First-principles data

Calculations on monoclinic Fe₄Si₅Ge₃ (C2) with SCAN (remark: doubtful) yield an electron effective mass of 7.78 m₀.
With r2SCAN+D3(BJ)-ATM, we obtain for cubic CsLiSeO₄ (F-43m) an electron effective mass of 0.63 m₀.
With DFT (r2SCAN), we obtain for YLuS3 (Cmcm) an electron effective mass of 0.56 m₀.
Calculations on rhombohedral NaAgTeI₆ (R3) with HSE06+D3 yield an electron effective mass of 2.35 m₀.
Calculations on monoclinic Ga₂Si₂O₇ (P2₁/c) with BEEF-vdW yield an electron effective mass of 0.41 m₀.
With r2SCAN+rVV10, we obtain for TiRuFeGe (F-43m) (remark: doubtful) an electron effective mass of 1.27 m₀.
Calculations on Cd2Zn3TeSSe3 (Pm) with DFT (PBEsol) yield an electron effective mass of 0.08 m₀.
With LAK, we obtain for cubic BaSrZrTiO₆ (F-43m) an electron effective mass of 0.70 m₀.